First-principles data

## C7GeSi6 in Imm2, no. 44
HSE06 results
theoretical direct band gap: 2.174 eV